First-principles data

crystal & symmetry & system & theory & remark & result \\
\hline
loss of one Br atom from adsorbed MoBr₄ to the Mo(110) surface, leaving MoBr₃* and Br*, at a hydrogen precoverage of 10.7 atoms per nm² & - & 1.12 nm² surface supercell & rev-vdW-DF2 & this method missed its lab check on clean surfaces' barriers; any barrier to entering the layer is left out & transition-state level on the energy profile, with the gas-phase reactant as zero -4.37 eV \\
near-interface Ga dangling bond backed by three N, HfO₂ on GaN(0001) & - & 0.7 Å into the GaN from interface 1, the Ga face, (0001), of GaN against HfO2, total charge 0, reaction: Ga• + H2 → Ga-H + H & r2SCAN & one path at one site in one model; not checked against measurements & total-energy change from separated reactants to separated products 1.13 eV \\
short-circuited Mo(110)/wurtzite Al₀.₆₇Sc₀.₃₃N(0001)/Mo(110) capacitor & - & 8 cation planes thick, ordered alloy with zigzag chains of the rarer cation, bcc Mo strained to fit the film, abrupt single-domain model, with Nb in place of the metal of the electrode's first plane at its top interface, polarized toward the top interface & TASK on r²SCAN+rVV10 geometries & the same calculation in HSE06 missed its lab check & E_C − E_F at the interface that the polarisation points away from 1.38 eV; E_C − E_F at the interface that the polarisation points towards 1.71 eV; p-type Schottky barrier with polarisation pointing away from the interface 2.60 eV; E_F − E_V at the interface that the polarisation points towards 2.27 eV \\
monoclinic HfO₂ & - & Zr on the Hf site adjacent to an O vacancy, charge -1, spin 1/2, on the O site with 4 Hf at a mean 2.20 Å, about C1 symmetry, nucleus: Hf with 7 O at 2.04 to 2.25 Å, 5.74 Å from the atom with the most spin & r²SCAN on HSE06 geometries & hardly checked against measurements for such a metal; the orbital term is left out, and may be large; the isotropic part lacks core polarization & isotropic hyperfine coupling constant of ¹⁷⁷Hf 16.6 MHz; ¹⁷⁷Hf anisotropic hyperfine parameter b (A∥ = a + 2b) -0.39 MHz \\
Al₃Pt₂ & P3̄m1, #164 & isolated [21̄1̄0] wire in vacuum, 1.18 nm in diameter,, 29 atoms/cell, cell formula Al₁₇Pt₁₂ & RPBE on rescaled r²SCAN geometries & not checked against measurements; partly reconstructed from the ideal cut & per-atom excess energy E_exc vs. bulk (0 K, extra atoms vs. Pt metal) 0.501 eV atom⁻¹; excess energy normalised by nominal surface area (T = 0 K, extra atoms referred to platinum metal) 1.45 J m⁻² \\
a-SiO₂ surface with an areal OH density of 4.1 × 10¹⁴ cm⁻² & - & reaction O-H* + Si2Cl6 → O-SiCl3* + SiHCl3 (first ligand exchange; SiCl3 = trichlorosilyl), 1.45 nm² surface cell & transition-state theory on HSE06-D3(BJ)//r²SCAN+rVV10 with a CCSD(T) cluster correction & r2SCAN+rVV10 missed its lab check on barriers; a lower path may exist; one patch of a glass that a learned potential made & log10(k/s⁻¹) from the adsorbed state at 300 °C -3.6; log10(k/s⁻¹) from the adsorbed state at 400 °C -1.4 \\
AlN & - & Be on the Al site adjacent to O on the N site, charge 0, Cs symmetry, local vibrational mode: the only one, in a phonon gap & HSE06 at r²SCAN's lattice & its lab check passed, but had no case like this & harmonic wavenumber ν̃ 594 cm⁻¹ \\
bare β-Mo₂N(001) & - & ordered monolayer of the phosphonic acid C6H7O3P (R-PO(OH)2 → RPO3H* + ½ H2, R = phenyl), 2-molecule cell, 3.69 molecules/nm² & r²SCAN+rVV10 on rev-vdW-DF2 geometries & not checked against measurements; r2SCAN+rVV10's magnetism here may be an artefact & substrate workfunction (WF) before SAM deposition 3.80 eV \\
bare bixbyite In2O3(111) & - & recoil ejection of O from the surface, outermost O atom held by 3 O-In bonds to the surface, recoil direction 25° from the outward normal with random open azimuth, 1.78 nm² cell, 0 K & r2SCAN & not checked against measurements; not converged with the k-mesh & frozen-geometry removal energy E_rem of neutral O 5.96 eV \\
amorphous In-Zn oxide (In:Zn = 2:1) & - & In atom (bonded to 5 O; 3.00 Å from the defect) at an O vacancy (charge +2; the missing O was bonded to 3 In and 1 Zn; nearest metals Zn at 2.1 Å, In at 2.4 Å, In at 2.5 Å, In at 3.0 Å and Zn at 3.7 Å) & r2SCAN & such values missed their lab check, which had only other elements; a learned potential made the glass; includes a lasting rearrangement of the glass & quadrupole coupling constant C_Q of ¹¹⁵In -309 MHz; electric field gradient asymmetry parameter 0.83 \\
pristine hexagonal La₂O₃(0001) & - & band of the C-H stretch of CH3 bonded to N (the 3rd highest in wavenumber of 3 such; one mode per cell) at the reacting site after the step SiMe3(NMe2) → SiMe3* + NMe2*, 1.2 nm² supercell & PBEsol & not checked against measurements; the product may have lower forms & infrared intensity per cell for polarization perpendicular to the surface 4.8 km/mol \\
rhombohedral AlLaO₃ & R3̄c, #167 & Rh on the La site & DD-RSH-CAM & a charge may not be stable & lowest stable charge state -3 e \\
the reactant complex of the gas-phase protolysis Ti(N(CH3)2)2Cl2 + CH3OH → Ti(N(CH3)2)2(CH3O)Cl + HCl & - & singlet & r²SCAN-D4//ωB97X-D3(BJ) & not checked against measurements & relative enthalpy at 298 K (vs. separated reactants) -38.8 kJ/mol \\
polar orthorhombic ZrO₂ (S.G. 29, Pca21), 3.12% O site vacancies, uncompensated & - & (111) film, 0% biaxial strain, Zr₃₂O₆₂ supercell, uniform switching with O crossing the cation planes via Pbcm & r²SCAN+rVV10 & not checked against measurements & ferroelectric switching barrier 117.3 meV per formula unit; ΔE between final and initial polarization states, E_final − E_initial, with dopants kept on their original sites 2.0 meV per formula unit; P_s along c (ΔP/2) 64.4 μC cm⁻²; out-of-plane spontaneous polarization 37.7 μC cm⁻² \\
polar o-phase (Pca21) ZrO₂ (010) film with 6 layers of metal ions and vacuum on both sides & - & polar axis ∥ c, double-sided NH₃ adsorption at 1 per 27 Å² per face & PBEsol on r²SCAN+rVV10 geometries & not checked against measurements; the bare film is only metastable & average adsorption energy E_ads per NH₃ molecule, referenced to the clean slab (negative if favourable) -1.422 eV \\
α-TeO₂ & - & Se on the O site, under the most favourable growth conditions for the dopant, Δμ_Se = -0.02 eV and Δμ_O = -1.58 eV relative to the elemental phases & r²SCAN with HSE06 band edges & not checked against measurements & formation energy at the VBM for charge state +3 -2.12 eV; formation energy at the VBM for charge state +2 -1.21 eV; formation energy at the VBM for charge state +1 0.62 eV; formation energy at the VBM for charge state 0 1.74 eV; formation energy at the VBM for charge state -1 5.52 eV; formation energy at the VBM for charge state -2 8.29 eV \\